Calculated properties

According to r2SCAN meta-GGA, the Ho-Pd-Ga compound Ho4PdGa12 (Im-3m, no. 229) (remark: 4f moments left out) has a magnetic moment of 0.00 μB/atom.